DFT results

Calculations on Ti5Co6Cu (Immm) (+3% uniaxial deformation along [001]) with PBEsol yield a density of states within about 0.4 eV of the Fermi level of 0.946 states/eV per atom, an energy relative to the unstrained cell of 3.817 meV/atom and a uniaxial stress, positive in tension of 2.884 GPa.
With r2SCAN, we obtain for AlGaO3 (C2/c) (under biaxial strain of -1.6% in the (001) plane) a lattice constant a of 9.199 Å, a lattice constant b of 8.343 Å, a lattice constant c of 5.056 Å, a density of 4.994 g/cm³, a mean distance to the nearest neighbour of 1.836 Å and a shortest distance from Ga to its first shell of neighbours of 1.808 Å.
With RPA@r2SCAN, we obtain for YSc2O3 (P-3m1) a formation energy of -3.0 eV per atom.
Calculations on Cu2CdSiSSe3 (Cm) with PBE0 yield a calculated band gap of 2.3 eV.
With PBEsol, we obtain for ScTaRu (Pmmm) a density of states within about 0.4 eV of the Fermi level of 0.758 states/eV per atom.
Calculations on Li2Sn3GeTe6 (C2/m) with PET-OMAD-S (machine-learned potential) yield a volume of 27 Å³ per atom.
With r2SCAN, we obtain for RbPbGeO3F (P-6m2) a volume of 20 Å³ per atom.
With HSE06, we obtain for Au2ZnSiS2Te2 (C2) an onset of strong absorption (10 per μm) of 2.588 eV, a reflectance at 589 nm of 28.62 %, a refractive index at 589 nm of 3.301, an extinction coefficient at 589 nm of 0.001, a refractive index at 193 nm of 1.851 and an extinction coefficient at 193 nm of 1.956.
Calculations on In3AsS3 (Cm) (under biaxial strain of -0.75% in the (010) plane) with LDA (remark: doubtful: the gap is so narrow that the bands may be crossed or inverted) yield a calculated band gap of 0.1 eV.
With PET-OMat-S (machine-learned potential), we obtain for BaEuCu2Se2F2 (P4mm) (under biaxial strain of -2% in the (001) plane) a volume of 19 Å³ per atom.
With PBEsol, we obtain for Sc6HfGeN (F-43m) a density of states within about 0.2 eV of the Fermi level of 1.021 states/eV per atom.
With HISS, we obtain for HfPtIn5 (P4/mmm) a volume of 22 Å³ per atom.